Crystal, Symmetry, System, Theory, Result
Sm3MnGaS7, P63, at 300 K, r²SCAN, κ_lat 1.8 W/(m K); κL (isotopically pure) 1.8 W/(m K); polycrystalline lattice thermal conductivity (100 nm grain size) 1.3 W/(m K); lattice component of thermal diffusivity 1.0 mm²/s; CV/V 1.76 MJ/(m³ K); specific-heat-weighted anharmonic phonon linewidth in percent of frequency 2.4
Li4TiO4 (lithium orthotitanate), Cmcm, -, r²SCAN, calculated Eg 5.2 eV